Simulation summary

crystal, space group, method, calculated band gap (including any spin-orbit correction) minus the self-trapped hole level depth [eV]
O7TeV2, "P2_12_12_1, orthorhombic", "derived from HSE06, and from the study of self-trapping (r2SCAN, with the carrier's self-interaction removed), with any spin-orbit correction", 1.61